formula  system  functional  remark  result
W at the Σ13 (431)[-111] symmetric tilt grain boundary in bcc Mo  one solute atom per 1.01 nm²  r2SCAN  not checked against measurements  solute segregation energy at the fracture surface, lowest-energy site of both surfaces, relative to a substitutional site in bulk Mo (negative means attraction to the surface) 0.01 eV
Ag at the coincidence boundary between Mo (001) and TiN (001)  area per solute 0.79 nm², supercell with 8:9 surface cells, rotation angle 45°, in-plane strains in TiN of -0.7% and -0.7%  r2SCAN  not checked against measurements; an idealized interface, with no sites tried inside the TiN  surface segregation energy E_seg^surf relative to substitution in bulk Mo, solute on the Mo fracture surface (negative if bound) -2.49 eV